BiGeO4 (P2/c, monoclinic), (001) surface plane by r2SCAN+rVV10 -> E_surf 1.06 J/m^2
NaSr2Ta3O9 (P-3c1, trigonal) by r2SCAN -> calculated band-gap energy 0.00 eV